Simulation summary

According to r2SCAN, N8Si3Sn3 (space group R3) has a volume of 12.2 A^3/atom.